Calculations on dititanium carbide (#164) with PBEsol+DMFT yield a maximum PM-phase persistent d-shell moment of 0.119 μB, a largest instantaneous d-shell magnetic moment of 1.560 μB and a quasiparticle mass renormalization of 1.133.
With PBEsol+DMFT, we obtain for V2W (I4/mmm) a maximum PM-phase persistent d-shell moment of 0.220 μB, a largest instantaneous d-shell magnetic moment of 1.848 μB and a quasiparticle mass renormalization of 1.213.
Calculations on Pt₂NbTaS₆Se₂ (#8) with PBEsol+DMFT yield a maximum PM-phase persistent d-shell moment of 0.194 μB, a largest instantaneous d-shell magnetic moment of 1.677 μB and a quasiparticle mass renormalization of 1.053.
Calculations on RuMo (#51) with PBEsol+DMFT yield a maximum PM-phase persistent d-shell moment of 0.124 μB, a largest instantaneous d-shell magnetic moment of 1.780 μB and a quasiparticle mass renormalization of 1.151.